Within DFT-r2SCAN, Y2Ni2O7 (space group Fd-3m) is found to have a B0 of 208 GPa.
Within r²SCAN+rVV10, CsLi2Bi (space group P-3m1) is found to have a B0 of 12 GPa.